Simulation summary

According to r2SCAN+rVV10, hexagonal Nb3S4(10-10)/cubic Fe(110) has a work of separation per unit area of 2.20 J/m2, a closest atomic contact across the interface of 2.21 Å and a contact potential difference of -0.00163 eV.
At the r2SCAN+rVV10 level, hexagonal BaAgSb(0001)/hexagonal MoSe2(0001) shows a work of separation per unit area of 0.478 J/m2, a closest atomic contact across the interface of 3.25 Å and an interfacial dipole energy of -2.52 eV.
According to r2SCAN+rVV10, rhombohedral B13C2(0001)/orthorhombic BaTiO3(100) (remark: this method failed a lab check: work of separation) has a work of separation per unit area of 2.92 J/m2.
At the r2SCAN+rVV10 level, orthorhombic Ca2SnO4(101)/cubic Si(110), fit 2 shows a work of separation per unit area of 1.67 J/m2, a closest atomic contact across the interface of 1.64 Å and an interfacial dipole energy of -1.93 eV.
According to r2SCAN+rVV10, hexagonal WC(10-10)/tetragonal MnAl(101) has a work of separation per unit area of 4.36 J/m2, a closest atomic contact across the interface of 1.89 Å and a contact potential difference of 0.709 eV.
According to r2SCAN+rVV10, cubic BaF2(111)/monoclinic TaON(100) has a work of separation per unit area of 1.19 J/m2, a closest atomic contact across the interface of 2.06 Å and an interfacial dipole energy of -1.82 eV.
According to r2SCAN+rVV10, P6/mmm NdGa2(0001) on P-3m1 Ge2As2Te5(0001) (remark: this method failed a lab check: work of separation) has a work of separation per unit area of 2.20 J/m2.
According to r2SCAN+rVV10, Bi(0001) on top of LaInO3(100) (remark: this method failed a lab check: a work of adhesion's change between two substrates) has an interface separation energy of 0.440 J/m2, an adhesion energy W_ad (capped at twice the metal's surface energy) of 0.444 J/m2 and a contact angle θ of 64.7 degrees.
According to r2SCAN+rVV10, tetragonal Bi2O2Se(103)/cubic SrTiO3(110) has a work of separation per unit area of 1.24 J/m2, a closest atomic contact across the interface of 1.87 Å and an interfacial dipole energy of 0.0150 eV.
At the r2SCAN+rVV10 level, hexagonal WSe2(0001)/rhombohedral AlF3(10-11) shows a work of separation per unit area of 0.169 J/m2, a closest atomic contact across the interface of 3.14 Å and an interfacial dipole energy of -0.208 eV.
At the r2SCAN+rVV10 level, Sn(100) on SrO(110) (rock salt structure) (remark: this method failed a lab check: a work of adhesion's change between two substrates) shows an interface separation energy of 1.19 J/m2, an adhesion energy W_ad (capped at twice the metal's surface energy) of 1.19 J/m2 and a contact angle θ of 0 degrees.
According to r2SCAN+rVV10, body-centered tetragonal In(001)/orthorhombic HfSi2(010) has a work of separation per unit area of 1.55 J/m2, a closest atomic contact across the interface of 2.74 Å and a contact potential difference of -0.342 eV.